Calculated properties

With r2SCAN+rVV10 on r2SCAN geometries, we obtain for the recoil ejection of AlCl from the surface of non-crystalline Al2O3 with OH, rearranged, then with 5.4 chlorine per nm² replacing OH (kick along the outward normal to the group fragment of 1 Al and 1 Cl as a whole with ligands that it shared with its neighbours, which has 3 Al-O and 1 Cl-Al bonds to the surface and whose Al lies 3.80 Å below the highest atom, 1.11 nm² cell at 0 K) (remark: not checked against measurements; a learned potential made the glass) a frozen-atom removal energy (to take neutral fragment of 1 Al and 1 Cl far away with every atom frozen) of 12.59 eV.
Calculations on an interstitial Mn atom in OSG (SiCOH) with two methyl groups per three Si atoms (in charge state +1, mean value across supercells) with HSE06 on r2SCAN geometries (remark: not checked against measurements; the glass is a bond-switching model) yield a diffusion barrier for 10 Å of travel starting at the global-minimum site of 0.71 eV.
Calculations on an O atom (bonded to 2 In, 1 Ga and 1 Zn; 3.11 Å from the defect) at an O vacancy (charge 0; the missing O was bonded to 2 In and 2 Zn; nearest metals Zn at 1.4 Å, Zn at 1.5 Å, In at 2.4 Å, In at 2.6 Å and Zn at 3.6 Å) in amorphous In-Ga-Zn oxide (In:Ga:Zn = 3:1:1) with HSE06 on r2SCAN geometries (remark: such values missed their lab check; a learned potential made the glass) yield an electric quadrupole coupling constant C_Q of the O-17 nucleus of 2.95 MHz.
Calculations on a single Y adatom on bare tetragonal W2N(001), of the β-Mo2N type with transition-state theory on r2SCAN+rVV10 with rev-vdW-DF2's prefactor (remark: this method missed its lab check on barriers; the slab's magnetism may be an artefact; the surface is metastable, as it has a lower form) yield a rate constant k_hop(25 °C) per path, easiest direction of 0.00012 s⁻¹, a rate constant k_hop(100 °C) per path, easiest direction of 0.21 s⁻¹, a rate constant k_hop(250 °C) per path, easiest direction of 1100 s⁻¹ and a rate constant k_hop(400 °C) per path, easiest direction of 120000 s⁻¹.
With optB88-vdW on rev-vdW-DF2 geometries, we obtain for an ordered monolayer of the thiol C11H25NS (R-SH → RS* + ½ H2, R = 11-aminoundecyl) on bare Pt(111) (5 molecules per nm², 1 per cell) (remark: not checked against measurements; noisy by about 0.05 eV) a work function of the unfunctionalized surface of 5.99 eV.
With harmonic transition-state theory on optB88-vdW//rev-vdW-DF2, we obtain for SiH3Cl* → SiH3* + Cl* on the Si-terminated MnP-type RhSi(011) surface (b < a < c setting) with 12.6 Si nm⁻² preadsorbed (surface cell area 1.58 nm²) (remark: the same calculation in rev-vdW-DF2 missed its lab check on clean surfaces' barriers; the surface itself rearranges; the search may have missed a lower arrangement of the layer) a log10 of the reverse rate constant in s⁻¹ at 300 °C, per site at unit coverages of -0.7.
With r²SCAN, we obtain for a Ta dopant on a Hf site adjacent to a Sr dopant on a Hf site (Ta(Hf)–Sr(Hf)) in m-hafnium(IV) oxide (lowest-energy configuration for each charge state) (remark: the supercell may bias an open shell's anisotropy; not checked against measurements) a dE_f/dε for biaxial strain in the (001) plane, tension positive, q = 0 of -167 meV/% and a strain derivative of the defect formation energy under uniaxial tension along [100], charge state 0 of -31 meV/%.
With HSE, we obtain for a vacancy on the O sublattice adjacent to a Ca dopant on a Ga site (V(O)–Ca(Ga)) in monoclinic gallium sesquioxide (Ga site with 4 O neighbours at a mean 1.84 Å and O site with 3 Ga neighbours at a mean 1.91 Å, magnetic moment 2 μ_B at q = +3 and 1 μ_B at q = +2) (remark: such energies were too low in their lab check) a vertical emission energy for radiative capture of an electron by the defect in charge state +3 of 2.61 eV.